Task: estimate the the study of adsorption in HSE06+D4 (starting from r2SCAN's structures) result for a Rh$_{3}$Mg(010) slab in Imm2, #44 (remark: on one of two sides that nearly tie).
Answer: adsorption energy ΔE_H calculated with HSE06+D4 -1.108 eV

Task: estimate the r2SCAN+rVV10 result for Pb$_{15}$KSe$_{16}$ in Im$\bar{3}$m, #229.
Answer: bulk modulus B$_{0}$ 53 GPa

Task: estimate the r2SCAN+rVV10 result for CuInGeSe4 in I-4.
Answer: computed band gap 1.04 eV
Experiment gives CuInGeSe4 (tetragonal) a band gap of 1.23 eV.

Q: What does r2SCAN+rVV10 give for CdHg$_{2}$Te$_{3}$ in Imm2, #44?
A: The ΔE$_{f}$ is -0.28 eV per atom.